Q: What does DFT (r2SCAN) give for Nb2VSnH [Ama2]?
A: The shear modulus is 82 GPa and the Young's modulus is 210 GPa.